Calculated properties

Q: What does r2SCAN+rVV10 give for bcc Nb(110) on rhombohedral NaLuS2(10-14)?
A: The shortest film–substrate distance is 2.57 Å and the interfacial dipole is 1.78 eV.

Task: estimate the r2SCAN+rVV10 result for cubic ThN(100) on hexagonal InN(10-10).
Answer: shortest film–substrate distance 2.20 Å and interfacial dipole -2.12 eV